We ran DFT-PBE on Hf2TaTe2W [P4mm] and found that its magnetization M is 0.00 Bohr magnetons per atom.